Calculated properties

At the rev-vdW-DF2 level, tellurium-site antimony in alpha-molybdenum ditelluride (1 in 16) shows a substitution energy of 1.03 eV.
At the PET-OMat-S+D3(BJ) (machine-learned potential) level, gallium-site tin in ordered In0.5Ga0.5S (R3m) (1 in 7) shows a substitution energy of 0.84 eV.
At the WC level, aluminum-site indium in ZnAl (R-3m) (1 in 16) (remark: doubtful: it includes the strain energy of another functional's geometry) shows a substitution energy of 0.70 eV.
According to LDA, tin-site indium in inverse spinel magnesium orthostannate (Imma) (1 in 4) (remark: doubtful: it includes the strain energy of another functional's geometry) has a substitution energy of 2.78 eV.
According to WC, ruthenium-site tantalum in marcasite-type ruthenium ditelluride (1 in 8) (remark: doubtful: it includes the strain energy of another functional's geometry) has a substitution energy of 1.29 eV.
According to PBEsol, cobalt-site palladium in cubic Laves phase TiCo2 (1 in 16) has a substitution energy of 0.49 eV.
According to r2SCAN+D3(BJ)-ATM+SOC, Cl substituting for C (site 2 of 3) in Zr2W2C3 (R3m) (1 in 12) (remark: doubtful: it includes the strain energy of another functional's geometry) has a substitution energy of 1.62 eV.
According to r²SCAN, Hg substituting for Sr in fluorite-type SrCl2 (Fm-3m) (1 in 16) has a substitution energy of 6.81 eV.
According to PBEsol+D3, aluminum-site tin (site 2 of 4) in Al4Te2SeS (P3m1) (1 in 16) (remark: doubtful: it includes the strain energy of another functional's geometry) has a substitution energy of 1.22 eV.
At the r²SCAN level, aluminum-site germanium (next to 9 Al and 3 Ti) in TiMoAl10 (R-3) (1 in 40) shows a substitution energy of 0.40 eV.
According to r²SCAN, potassium-site barium in K2NaCl3 (P-3m1) (1 in 8) (remark: doubtful: it includes the strain energy of another functional's geometry) has a substitution energy of 1.33 eV.
According to MACE-MPA-0 (machine-learned potential), Li substituting for Sc in hcp Sc (P63/mmc) (1 in 36) has a substitution energy of 0.75 eV.
At the rSCAN level, silicon-site gallium (next to 4 Ge) in ordered Si0.5Ge0.5 (Amm2) (under -1.2% of biaxial strain in the (100) plane ({110} on the underlying cubic axes), 1 in 16) (remark: doubtful: it includes the strain energy of another functional's geometry) shows a substitution energy of 0.32 eV.
According to PBE, gallium-site mercury in GaAs (gallium arsenide) (1 in 16) (remark: doubtful) has a substitution energy of 1.41 eV.
At the PBEsol level, sulfur-site bromine in Mg3SSeTe (Imm2) (1 in 5) shows a substitution energy of 1.50 eV.
According to SevenNet-0+D3(BJ) (machine-learned potential), I substituting for Te (next to 3 Ga) in InGaSeTe (P3m1) (1 in 8) has a substitution energy of -0.57 eV.